Calculated properties

Ga₂Ag₉Mg (P4/mmm)
functional: r²SCAN
4d orbital population per Ag atom (occupied states): 9.8
centre of gravity of the occupied Ag 4d states with respect to the Fermi energy: -5.11 eV
4s orbital population per Ga atom (occupied states): 1.5
centre of gravity of the occupied Ga 4s states with respect to the Fermi energy: -6.36 eV
4p orbital population per Ga atom (occupied states): 2.6
centre of gravity of the occupied Ga 4p states with respect to the Fermi energy: -3.31 eV